Computed values

| Crystal | Case | Functional | Remark | net number of Ir atoms deposited per unit area per cycle at 100 °C [atoms/nm²] | net number of Ir atoms deposited per unit area per cycle at 200 °C [atoms/nm²] | net number of Ir atoms deposited per unit area per cycle at 300 °C [atoms/nm²] | net number of Ir atoms deposited per unit area per cycle at 400 °C [atoms/nm²] |
|---|---|---|---|---|---|---|---|
| thermal ALD of Ir on Ir(211) from Ir(hfac)(CO)2, then CH3OH | doses: 10 Pa for 2 s then 100 Pa for 10 s, with 5 s purges, hfac: hexafluoroacetylacetonate | a mean-field microkinetic model on optB88-vdW//rev-vdW-DF2 (worse than guessing on published processes) | this model missed its lab check; every site acts as a step edge in the model; the precursor already loosens a ligand as it lands; the model has no sink for the precursor's carbon, so any that stays limits growth; no growth of Ir, with solid C favoured; that may be false, as this functional puts deposition too far uphill | 0.00 | 0.00 | 0.00 | 0.023 |